When CsKAuAs (P21/m) (2 GPa) is calculated with DFT-PBEsol, the lowest optical phonon at the zone centre (negative if imaginary) is 44.78 cm⁻¹.
When Zr2SiAsTe2 (P-4m2) (under biaxial strain of +1.5% in the (001) plane) is calculated with HSE06+D3(BJ) (remark: doubtful: it relaxed to a cell whose proportions differ from the given one's by over 8%), the lowest optical phonon at the zone centre (negative if imaginary) is 87.41 cm⁻¹.
When Sn2PtS3Se3 (P3m1) (-1.2% uniaxial strain along [0001]) is calculated with rVV10, the lowest optical phonon at the zone centre (negative if imaginary) is 24.18 cm⁻¹.
We ran SevenNet-0 (machine-learned potential) on L12 TiNi3 and found that its lowest optical phonon at the zone centre (negative if imaginary) is 165.9 cm⁻¹.
When Ga3AlP2Sb2 (P3m1) (uniaxial strain ε = +1% along [11-20]) is calculated with PET-OMat-S (machine-learned potential), the lowest optical phonon at the zone centre (negative if imaginary) is 38.03 cm⁻¹.
When La2CoNiO6 (R-3) (sheared by +2.4% between the [11-20] and [1-100] axes) is calculated with DFT-r2SCAN, the lowest optical phonon at the zone centre (negative if imaginary) is 68.80 cm⁻¹.
When ordered GaTe0.25S0.75 (P3m1) is calculated with PET-MAD-S 1.6+D3(BJ) (machine-learned potential), the lowest optical phonon at the zone centre (negative if imaginary) is 22.45 cm⁻¹.
When Sb2Al3P5 (I-4m2) (3 GPa) is calculated with DFT (LDA), the lowest optical phonon at the zone centre (negative if imaginary) is -43.30 cm⁻¹.
When Ruddlesden-Popper Ba2ZrO4 (uniaxial strain ε = -1% along [100]) is calculated with DFT-PBEsol, the lowest optical phonon at the zone centre (negative if imaginary) is 79.33 cm⁻¹.
When ZnAlAsTe (R3m) is calculated with PET-OMat-S (machine-learned potential), the lowest optical phonon at the zone centre (negative if imaginary) is 52.10 cm⁻¹, the mean lattice thermal conductivity at 300 K is 16.85 W/(m K), the lattice thermal conductivity across the c axis at 300 K is 17.66 W/(m K), the lattice thermal conductivity along the c axis at 300 K is 15.25 W/(m K) and the mean lattice thermal conductivity at 300 K with a single isotope of each element is 17.40 W/(m K).
When HfZr2TiO8 (P-42m) (+0.5% biaxial strain in the (100) plane) is calculated with DFT-PBEsol, the lowest optical phonon at the zone centre (negative if imaginary) is 114.2 cm⁻¹, the mean electronic relative permittivity is 5.749 and the long-wavelength refractive index (mean over directions) is 2.398.
When Nb4CuGaC2 (P-6m2) is calculated with SevenNet-0 (machine-learned potential), the lowest optical phonon at the zone centre (negative if imaginary) is 56.90 cm⁻¹.
When BaSr5Si2O10 (Fmm2) (-3.6% biaxial strain in the (001) plane) is calculated with DFT-PBEsol, the lowest optical phonon at the zone centre (negative if imaginary) is 49.27 cm⁻¹, the mean electronic relative permittivity is 3.633 and the long-wavelength refractive index (mean over directions) is 1.906.
We ran DFT-PBEsol on MgZnSn2As4 (I-4) (+2% biaxial strain in the (100) plane, other dimensions held) and found that its lowest optical phonon at the zone centre (negative if imaginary) is 61.15 cm⁻¹.
When TiNbMoRu (F-43m) is calculated with SevenNet-l3i5 (machine-learned potential), the lowest optical phonon at the zone centre (negative if imaginary) is 129.4 cm⁻¹.
We ran DFT-PBEsol on Ta2NbAsSb2 (Amm2) and found that its lowest optical phonon at the zone centre (negative if imaginary) is 97.64 cm⁻¹.